Computed values

Within DD-PBE0 on HSE06 geometries, a Si-on-C antisite adjacent to Si-site As in 4H-silicon carbide (4H polytype, charge 0, spin 1/2, on the hexagonal site of C and the quasi-cubic site of Si, about Cs symmetry, nucleus: Si with 3 Si at 2.16 to 2.18 Å and 1 As at 2.21 Å, part of the defect, 2.21 Å from the atom with the most spin) (remark: this charge is never the stable one) is found to have a ∫(ρ↑ − ρ↓) dV over the atom's Voronoi cell of 0.001 electrons.
Se on Si's site next to Se on Si's site in diamond cubic Si [Fd-3m] (charge +1, spin 1/2, about D3d symmetry, nucleus: Si with 4 Si at 2.35 to 2.36 Å, 3.86 Å from the atom with the most spin, mean of 6 alike) was studied in r2SCAN on HSE06 geometries (remark: probably depends on the cell's size; sensitive to the k-mesh), where its ∫(ρ↑ − ρ↓) dV over the atom's Voronoi cell equals 0.006 electrons.
Within DD-PBE0 on HSE06 geometries, Hf-site Nb adjacent to O-site N in m-hafnia (charge +1, spin 1/2, on the O site with 3 Hf at a mean 2.08 Å, about C1 symmetry, nucleus: Hf with 6 O at 2.02 to 2.25 Å and 1 N at 2.23 Å, 2.23 Å from the atom with the most spin) (remark: this charge is never the stable one) is found to have a ∫(ρ↑ − ρ↓) dV over the atom's Voronoi cell of -0.006 electrons.
Within PBEsol on HSE06 geometries, Fe on Y's site in cubic Y2O3 [Ia-3] (charge +1, spin 2, on the Y site with 6 O at a mean 2.28 Å, about Ci symmetry, nucleus: Y with 6 O at 2.25 to 2.43 Å, 3.48 Å from the atom with the most spin, mean of 2 alike) is found to have a ∫(ρ↑ − ρ↓) dV over the atom's Voronoi cell of 0.005 electrons.
A substitutional Sn dopant adjacent to a substitutional Mg dopant in cubic diamond (carbon) (charge +1, spin 1/2, about Cs symmetry, nucleus: C with 3 C at 1.49 to 1.61 Å, 1 Mg at 1.85 Å and 1 Sn at 2.31 Å, 3.09 Å from the atom with the most spin) was studied in r2SCAN on HSE06 geometries, where its ∫(ρ↑ − ρ↓) dV over the atom's Voronoi cell equals -0.011 electrons.
Within r2SCAN on HSE06 geometries, Hf-site Ti adjacent to Hf-site Mg in HZO [No. 7] (polar orthorhombic phase, Hf and Zr in alternate (001) planes, charge -1, spin 1/2, about C1 symmetry, nucleus: Ti with 7 O at 1.78 to 2.57 Å, part of the defect, 3.8 Å from the atom with the most spin) (remark: this charge is never the stable one) is found to have a ∫(ρ↑ − ρ↓) dV over the atom's Voronoi cell of -0.001 electrons.
Ga-site Ag in zinc-blende gallium(III) arsenide [No. 216] (charge -1, spin 1/2, about C1 symmetry, nucleus: As with 3 Ga at 2.42 to 2.44 Å and 1 Ag at 2.55 Å, with the most spin) was studied in r2SCAN on HSE06 geometries (remark: sensitive to the k-mesh), where its ∫(ρ↑ − ρ↓) dV over the atom's Voronoi cell equals 0.255 electrons.
Ru on Al's site in alpha-Al2O3 [R-3c] (charge +2, spin 3/2, about C3 symmetry, nucleus: Ru with 6 O at 1.89 to 1.96 Å, part of the defect and with the most spin) was studied in hybrid DFT (HSE06), where its ∫(ρ↑ − ρ↓) dV over the atom's Voronoi cell equals 2.099 electrons, its integrated s spin density inside the atomic PAW sphere equals 0.008 electrons, its p-projected spin magnetization within the atom's PAW sphere equals 0.009 electrons, its Nd↑ − Nd↓ in the atom's PAW sphere equals 2.072 electrons and its atomic f spin population ρf (PAW sphere) equals 0.001 electrons.
Within DD-PBE0 on HSE06 geometries, Zr-site Sc adjacent to O-site F in baddeleyite (zirconium dioxide) (charge +1, spin 1/2, on the O site with 3 Zr at a mean 2.09 Å, about C1 symmetry, nucleus: Sc with 6 O at 2.08 to 2.22 Å and 1 F at 2.19 Å, part of the defect, 2.16 Å from the atom with the most spin) is found to have a ∫(ρ↑ − ρ↓) dV over the atom's Voronoi cell of -0.006 electrons.
Mg-site Os in rock-salt magnesia (charge +3, spin 3/2, about Oh symmetry, nucleus: Os with 6 O at 1.96 to 1.97 Å, part of the defect and with the most spin) was studied in r2SCAN on HSE06 geometries, where its ∫(ρ↑ − ρ↓) dV over the atom's Voronoi cell equals 1.972 electrons.
Within DD-PBE0 on HSE06 geometries, Sn-site Zn in tetragonal rutile stannic oxide (charge -1, spin 1/2, about Cs symmetry, nucleus: Sn with 6 O at 2.01 to 2.08 Å, 4.69 Å from the atom with the most spin) is found to have a ∫(ρ↑ − ρ↓) dV over the atom's Voronoi cell of 0.000 electrons.
Within r2SCAN on HSE06 geometries, a Si-on-N antisite adjacent to N-site C in β-silicon nitride (charge -1, spin 1/2, on the N site with 3 Si at a mean 1.73 Å and the N site with 3 Si at a mean 1.73 Å, about C1 symmetry, nucleus: Si with 4 N at 1.69 to 1.74 Å, 3.05 Å from the atom with the most spin) (remark: this charge is never the stable one) is found to have a ∫(ρ↑ − ρ↓) dV over the atom's Voronoi cell of 0.012 electrons.
Al-site Ti adjacent to Al-site Li in 2H-aluminum nitride (charge -2, spin 1/2, about Cs symmetry, nucleus: Ti with 4 N at 1.86 to 2.16 Å, part of the defect and with the most spin) was studied in PBEsol on HSE06 geometries, where its ∫(ρ↑ − ρ↓) dV over the atom's Voronoi cell equals 0.794 electrons.
A substitutional N dopant adjacent to a substitutional C dopant in germanium-I (at the measured lattice, charge -2, spin 1/2, about C1 symmetry, nucleus: Ge with 4 Ge at 2.45 to 2.54 Å, 5.61 Å from the atom with the most spin) was studied in hybrid DFT (HSE06) (remark: probably depends on the cell's size), where its ∫(ρ↑ − ρ↓) dV over the atom's Voronoi cell equals 0.068 electrons, its integrated s spin density inside the atomic PAW sphere equals 0.008 electrons, its p-projected spin magnetization within the atom's PAW sphere equals 0.032 electrons and its Nd↑ − Nd↓ in the atom's PAW sphere equals 0.001 electrons.
Within hybrid DFT (HSE06), a P-on-Ga antisite in zinc-blende gallium(III) phosphide (charge +1, spin 1/2, about C3v symmetry, nucleus: P with 4 P at 2.25 to 2.57 Å, part of the defect, 2.57 Å from the atom with the most spin) is found to have a ∫(ρ↑ − ρ↓) dV over the atom's Voronoi cell of 0.173 electrons, an integrated s spin density inside the atomic PAW sphere of 0.101 electrons, a p-projected spin magnetization within the atom's PAW sphere of 0.048 electrons and a Nd↑ − Nd↓ in the atom's PAW sphere of 0.003 electrons.
La-site Zr adjacent to La-site Y in A-lanthana (charge 0, spin 1/2, about Cs symmetry, nucleus: La with 7 O at 2.38 to 2.68 Å, 4.0 Å from the atom with the most spin, mean of 2 alike) was studied in PBEsol on HSE06 geometries (remark: this charge is never the stable one), where its ∫(ρ↑ − ρ↓) dV over the atom's Voronoi cell equals 0.008 electrons.
Within r2SCAN on HSE06 geometries, P on In's site next to a vacancy of In in zinc-blende InP [F-43m] (charge 0, spin 1/2, about Cs symmetry, nucleus: P with 3 In at 2.55 to 2.56 Å, with the most spin) (remark: a lower, rearranged state exists) is found to have a ∫(ρ↑ − ρ↓) dV over the atom's Voronoi cell of 0.714 electrons.
Hf-site Sc in hafnium orthosilicate [No. 141] (charge 0, spin 1/2, about C1 symmetry, nucleus: O with 1 Si at 1.63 Å, 1 Sc at 2.17 Å and 1 Hf at 2.20 Å, 2.62 Å from the atom with the most spin) was studied in r2SCAN on HSE06 geometries (remark: a lower, rearranged state exists), where its ∫(ρ↑ − ρ↓) dV over the atom's Voronoi cell equals 0.019 electrons.
H at an interstitial site adjacent to Si-site Ga in zinc-blende SiGe [No. 216] (an ordered alloy, charge -1, spin 1/2, about Cs symmetry, nucleus: Ge with 4 Si at 2.39 to 2.40 Å, 5.81 Å from the atom with the most spin) was studied in PBEsol on HSE06 geometries (remark: this charge is never the stable one; probably depends on the cell's size), where its ∫(ρ↑ − ρ↓) dV over the atom's Voronoi cell equals 0.009 electrons.
N-site O adjacent to Ga-site Mn in wurtzite gallium(III) nitride (charge 0, spin 5/2, about Cs symmetry, nucleus: Mn with 3 N at 2.05 Å and 1 O at 2.16 Å, part of the defect and with the most spin) was studied in r2SCAN on HSE06 geometries, where its ∫(ρ↑ − ρ↓) dV over the atom's Voronoi cell equals 4.505 electrons.